{"compound": "dimer-reconstructed Si(100)-(2×1) surface with each dimer atom capped by one H", "system": "etch step (*Ge)2(*GeH)SiH + HCl(g) → (*Ge)(*GeH)SiHCl + *GeH (HCl breaking the Si-Ge back bond; Ge in place of three of the site's Si neighbours), 1.18 nm² cell", "method": "RPBE//r2SCAN+rVV10", "remark": "r2SCAN+rVV10 missed its lab check on barriers; a lower path may exist; other bonds change too", "activation barrier (from the adsorbed state) [eV]": 1.53, "transition-state energy (relative to the separated reactants) [eV]": 1.68, "overall barrier (largest rise from any state to a later one) [eV]": 1.68}
{"compound": "clean Ge(001)-2×1, with its top layer of Si", "system": "reaction SiH3CH3(g) → SiH2CH3* + H* (dissociative adsorption) at the two atoms of one dimer (bare Si and bare Si), 2.56 nm² cell", "method": "r2SCAN+rVV10", "remark": "this method missed its lab check on barriers", "activation barrier (from the adsorbed state) [eV]": 0.27, "transition-state energy (relative to the separated reactants) [eV]": -0.33, "reverse barrier [eV]": 2.02, "overall barrier (largest rise from any state to a later one) [eV]": 0.27}
{"compound": "amorphous SiO2 with a surface OH density of 4.1 nm⁻²", "system": "etch step (*O)3SiF + H2S(g) → (*O)2SiF(SH) + *OH (H2S breaking the Si-O back bond), at the Si that starts bonded to F at 1.58, O at 1.60, O at 1.61 and O at 1.63 Å, whose 1.63 Å bond breaks, 1.45 nm² cell", "method": "r2SCAN+rVV10", "remark": "this method missed its lab check on barriers; one patch of a glass that a learned potential made; one site of one small amorphous model; the reference surface relaxed to a lower form; the surface is metastable, as it has a lower form", "activation barrier (from the adsorbed state) [eV]": 1.90, "transition-state energy (relative to the separated reactants) [eV]": 1.48, "reverse barrier [eV]": 1.85, "overall barrier (largest rise from any state to a later one) [eV]": 1.90}
{"compound": "aminated monoclinic HfO2(001) with 3.8 × 10¹⁴ cm⁻² bridging NH2 and 3.8 × 10¹⁴ cm⁻² bridging OH", "system": "reaction BuSH → SBu* + H* (by S-H scission; BuSH = butanethiol), 1.06 nm² cell", "method": "r2SCAN+rVV10", "remark": "this method missed its lab check on barriers; the slab has a lower form", "activation barrier (from the adsorbed state) [eV]": 0.26, "transition-state energy (relative to the separated reactants) [eV]": -0.60}
{"compound": "otherwise clean silicon (001)-(2×1) surface", "system": "reaction Cl* + H* → HCl(g) (recombinative desorption) at the two atoms of one dimer (Si-Cl and C-H), 2.36 nm² cell", "method": "HSE06-D3(BJ)//r2SCAN+rVV10", "remark": "r2SCAN+rVV10 missed its lab check on barriers", "activation barrier [eV]": 3.01, "reverse barrier (from the adsorbed products) [eV]": 0.08, "overall barrier (largest rise from any state to a later one, desorption included) [eV]": 3.19}
{"compound": "Cl-terminated Ge(110)", "system": "reaction SiCl2(g) + Cl* → SiCl3* (insertion in a surface bond) at a surface Ge atom, 1.36 nm² cell", "method": "rev-vdW-DF2//r2SCAN+rVV10", "remark": "not checked against measurements; includes the strain of a crowded layer", "activation barrier (from the adsorbed state) [eV]": 0.45, "transition-state energy (relative to the separated reactants) [eV]": 0.01, "reverse barrier [eV]": 1.66, "overall barrier (largest rise from any state to a later one) [eV]": 0.45}
{"compound": "amorphous Si3N4 with 4.3 NH2 and 4.3 NH per nm²", "system": "etch step (*N)2(*NH)Si(NH2) + H2O(g) → (*N)2(*NH)Si(OH) + NH3(g) (H2O replacing NH2), at the Si that starts bonded to N at 1.71, N at 1.71, N at 1.81 and N at 1.85 Å, whose 1.71 Å bond breaks, 1.16 nm² cell", "method": "r2SCAN+rVV10", "remark": "this method missed its lab check on barriers; its edge-sharing tetrahedra may be unusually reactive; one patch of a glass that a learned potential made; one site of one small amorphous model; other bonds change too; the surface is metastable, as it has a lower form", "activation barrier (from the adsorbed state) [eV]": 1.39, "transition-state energy (relative to the separated reactants) [eV]": 0.90, "reverse barrier (from an intermediate) [eV]": 2.40}